According to PET-OMat-S (machine-learned potential), CrB-type VB (Cmcm) has a formation energy of -0.84 eV/atom. When it is measured, the formation enthalpy is -138.49 kJ/mol (298 K).
According to HSE06, Li2InGaO4 (I-4) has a formation energy of -1.90 eV/atom.